Simulation summary

- CaMg2MnH8 (P-3m1): r2SCAN electron effective mass 3.40 m_0
- Li2MnOF3 (P4_1): r²SCAN with spin–orbit coupling magnetic anisotropy constant K -0.48 MJ/m³, E_MAE -0.22 meV per magnetic atom, spin magnetization μ₀M 0.65 T
- CsRb3Cr2O8 (P-3m1): r2SCAN Cs 5p PDOS per atom integrated over occupied states 5.9, cesium 5p band centre (filled states only, valence band top at zero) -6.35 eV, Rb 4p PDOS per atom integrated over occupied states 6.0, rubidium 4p band centre (filled states only, valence band top at zero) -8.76 eV, Cr 3d PDOS per atom integrated over occupied states 3.9, chromium 3d band centre (filled states only, valence band top at zero) -3.18 eV
- CaLaY4 (C2/m): r2SCAN magnitude of the La quadrupole coupling constant 8.87 MHz, maximum lanthanum nuclear quadrupole resonance (NQR) frequency 1.82 MHz
- K2Sc2TeS6 (C2/m): r²SCAN+rVV10 ratio of bulk modulus to shear modulus 1.60, longitudinal sound velocity 5.13 km s⁻¹, transverse elastic wave velocity v_t 2.99 km s⁻¹, Debye velocity 3.32 km s⁻¹, Debye temperature 337 K, minimum phonon thermal conductivity 0.72 W/m·K
- Y3Au4Al4 (Immm): r2SCAN ε_2^inter(3 eV) 13, ε_2^inter(5 eV) 7.5
- LiBaAgAs2 (I-4m2): r2SCAN solar absorptance α_s (opaque) 63 %, light transmittance τ_v of a 10 nm layer 36 %, width of the hyperbolic region 0.00 eV, interband ε_2 averaged over 800–2500 nm 7.5
- Sc2Co3Cu (R-3m): r2SCAN DOS at the Fermi level 0.54 per eV per atom
- Cs3Cu8Se6 (C2/m): r2SCAN ε_2^inter(3 eV) 4.3, ε_2^inter(5 eV) 5.7
- C7H15NO4 (P21): r²SCAN+rVV10 m_h* (∥ b) 34 m_0
- Fe2Rh (P-3m1): r2SCAN DOS at the Fermi level 0.22 per eV per atom
- Sc2MgH2 (I4/mmm): r2SCAN average QTAIM charge of Sc 1.33 e, average QTAIM charge of Mg -0.75 e, average QTAIM charge of H -0.96 e
- CsTl3Se2 (C2/m): r²SCAN+rVV10 electron effective mass 0.41 m_0
- Y3Sc7Pt4 (C2/m): r2SCAN theoretical band gap including spin-orbit coupling 0.00 eV
- La2InSi2 (P4/mbm): r2SCAN K_0 62 GPa
- C16H16N2O2S2 (C2/c): r²SCAN+rVV10 ΔE_f -0.12 eV/atom